DFT results

Crystal & Space group & Theory & Result \\
\hline
C₅H₁₄AsNO₄ & P2₁ & r2SCAN+rVV10 & electron m* (∥ b) 0.80 m₀; electron effective mass at 16° from the a axis 1.1 m₀; effective mass of electrons at an angle of 16° to the normal of the ab plane 2.8 m₀ \\
sodium cobalt niobium selenide NaCoNbSe₃ & P2₁/m & r2SCAN & electron m* (∥ b) 0.23 m₀; electron effective mass at 21° from the normal to the bc plane 7.3 m₀; electron effective mass along a direction 10° from [101̄] 43 m₀ \\
C₁₇H₁₉IrOS & P1̄ & r2SCAN+rVV10 & electron effective mass along a direction 12° from [011̄] 12 m₀; electron effective mass along a direction 14° from [011] 24 m₀ \\
BaP₂TeO₈ & R32 & r2SCAN & conduction-band effective mass parallel to the ab plane 4.4 m₀; me*[001] 3.1 m₀ \\
ordered Rb₀.₅K₀.₅ZnAs & P3̄m1 & r2SCAN+rVV10 & conduction-band effective mass parallel to the ab plane 0.074 m₀; me*[001] 0.32 m₀ \\
Ag3TiF9 & Cc & r2SCAN & me*[001] 3.7 m₀; electron m* (∥ b) 8.0 m₀ \\
barium scandium sulfide BaSc₂S₄ & Cmcm & r2SCAN & electron effective mass along the a axis 0.33 m₀; electron m* (∥ b) 0.70 m₀; me*[001] 1.2 m₀ \\
potassium lead cerium sulfide K₂PbCeS₄ & P2/m & r2SCAN+rVV10 & electron m* (∥ b) 6.3 m₀ \\
V4O7F5 & P1 & r2SCAN+U & electron effective mass at 10° from the normal to the bc plane 6.7 m₀; electron effective mass m* along a direction tilted 30° from the reciprocal axis b* 10 m₀; [011]-direction electron mass 29 m₀ \\
NaBe₄SbO₇ & P6₃mc & r2SCAN & conduction-band effective mass parallel to the ab plane 0.48 m₀; me*[001] 1.2 m₀ \\
potassium cobalt fluoride K₄Co₃F₁₂ & C2/m & r2SCAN+U & electron m* (∥ b) 34 m₀; electron effective mass along the a axis 36 m₀ \\
sodium rhodium hydride Na₂RhH₅ & Pnma & r2SCAN & electron m* (∥ b) 0.40 m₀; electron effective mass along the a axis 1.1 m₀; me*[001] 4.1 m₀ \\
potassium bismuth mercury fluoride KBiHg₂F₈ & Pmmm & r2SCAN & electron effective mass along the a axis 0.74 m₀; me*[001] 0.75 m₀; electron m* (∥ b) 4.5 m₀ \\
barium calcium molybdenum oxide Ba₄CaMo₃O₁₂ & Immm & r2SCAN+U & electron m* (∥ b) 0.76 m₀; electron effective mass along the a axis 0.79 m₀; me*[001] 7.2 m₀ \\
RbCaGeBr₅ & C2/c & r2SCAN+rVV10 & electron effective mass along a direction 16° from [001] 0.74 m₀; electron m* (∥ b) 2.7 m₀; electron effective mass at 16° from the normal to the bc plane 2.8 m₀ \\
KEuMnO3 & Cmcm & r2SCAN+U & me*[001] 4.5 m₀; electron effective mass along the a axis 21 m₀ \\
LiCo(CO₃)₂ & R3̄ & r2SCAN+U & conduction-band effective mass parallel to the ab plane 5.6 m₀; me*[001] 15 m₀ \\
copper iridium sulfide CuIrS₂ & P2/m & r2SCAN & electron effective mass along a direction 9° from [101̄] 0.28 m₀; electron m* (∥ b) 0.41 m₀; electron effective mass along a direction 10° from [101] 0.44 m₀ \\
magnesium platinum neptunium oxide MgPtNpO₆ & P3̄1c & r2SCAN & conduction-band effective mass parallel to the ab plane 3.9 m₀; me*[001] 37 m₀ \\
RbTlGeSe₂S & C2/m & r2SCAN+rVV10 & electron m* (∥ b) 0.83 m₀; electron effective mass along a direction 10° from [101̄] 0.96 m₀; electron effective mass along a direction 10° from [101] 2.4 m₀ \\
sodium lithium iridium oxide Na₂Li₂IrO₄ & C2/m & r2SCAN & electron m* (∥ b) 1.0 m₀; effective mass of electrons at an angle of 16° to the normal of the ab plane 2.7 m₀; electron effective mass at 16° from the a axis 9.8 m₀ \\
rubidium samarium telluride RbSmTe₂ & R3̄m & r2SCAN+rVV10 & conduction-band effective mass parallel to the ab plane 0.42 m₀; me*[001] 0.72 m₀ \\
indium chromium selenide InCrSe₃ & Pnma & r2SCAN+rVV10 & electron m* (∥ b) 1.8 m₀; electron effective mass along the a axis 2.5 m₀; me*[001] 4.4 m₀ \\
Li₄Ni₃Mn(PO₄)₄ & Pm & r2SCAN+U & electron m* (∥ b) 3.1 m₀ \\
rubidium cobalt chromium sulfide Rb₂CoCrS₄ & Fddd & r2SCAN+rVV10 & electron effective mass along the a axis 2.8 m₀; electron m* (∥ b) 5.6 m₀; me*[001] 14 m₀ \\
cesium zirconium molybdenum oxide Cs₂ZrMo₃O₁₂ & C2/c & r2SCAN & me*[001] 0.81 m₀; electron m* (∥ b) 5.3 m₀ \\
thallium manganese chloride TlMnCl₄ & Cccm & r2SCAN+U+rVV10 & me*[001] 1.8 m₀ \\
BaScO(AsO4) & C2/c & r2SCAN & electron effective mass at 17° from the normal to the bc plane 0.47 m₀; electron m* (∥ b) 0.53 m₀; electron effective mass along a direction 17° from [001] 0.71 m₀ \\
RbUGeO₅ & C2/c & r2SCAN+U & electron m* (∥ b) 2.2 m₀; electron effective mass at 14° from the a axis 3.5 m₀; effective mass of electrons at an angle of 14° to the normal of the ab plane 8.0 m₀ \\
europium zinc hydride EuZnH₄ & Pnma & r2SCAN & electron m* (∥ b) 1.0 m₀; me*[001] 1.0 m₀; electron effective mass along the a axis 1.4 m₀ \\
CaSc2SiN4 & Cmcm & r2SCAN & electron effective mass along the a axis 0.30 m₀; electron m* (∥ b) 0.57 m₀; me*[001] 0.93 m₀ \\
Tl₄AtCl₃ & Cmmm & r2SCAN+rVV10 & electron m* (∥ b) 0.35 m₀; electron effective mass along the a axis 0.38 m₀; me*[001] 0.39 m₀ \\